Q: What does B3LYP-D4/C-PCM with 12 explicit outer waters give for the aqueous species GeOCl(OH)²⁻ (trigonal-pyramidal shape, multiplicity 1)?
A: The average germanium–chlorine bond length is 2.695 Å, the Ge–oxo bond length (avg.) is 1.774 Å, the average Ge–OH bond length is 1.917 Å, the no. of H-bonds donated to outer H₂O is 1 and the number of hydrogen bonds accepted from outer-sphere water molecules is 7.